Computed values

[RPBE] SiO2/Si0.5Ge0.5(001) interface with the Si0.5Ge0.5 strained to Si, Si dangling bond (backed by two Si and one Ge, a centre of the Pb family) near the interface, 0.9 Å into the Si0.5Ge0.5 from interface 1, total charge 0, reaction: Si-H + H′2 → Si-H′ + HH′ (remark: one path at one site in one model; the products have a lower arrangement; the same calculation in HSE06 missed its lab check): ΔE of the final state (reference: passivated site alone at q = 0 and free H2) = 0.48 eV